First-principles data

methylated amorphous SiO₂ with 2.8 Si-CH₃/nm² and 1.4 OH/nm² (model of SiOCH), AsH3 adsorbed, surface cell area 1.45 nm²; rev-vdW-DF2//r2SCAN+rVV10 (remark: not checked against measurements; one patch of a glass that a learned potential made; the slab may have a lower form); energy change on adsorption of the intact molecule (negative if bound) -0.36 eV